First-principles data

When a substitutional Bi impurity at the Si site in Si1 Ti3 [Cmcm] (sublattice concentration 1/8) is calculated with mBEEF (remark: doubtful: the cells may differ in a second way, such as a distortion that only some of them made, so their differences needn't come from the stated change), the density of states within about 0.4 eV of the Fermi energy is 0.978 states/eV per atom.
When a substitutional F impurity at the N site (next to 3 Mo and 2 Zr) in Mo1 N2 Zr1 [P-6m2] (sublattice concentration 1/16) is calculated with DFT-HSE06, the density of states within about 0.4 eV of the Fermi energy is 0.281 states/eV per atom.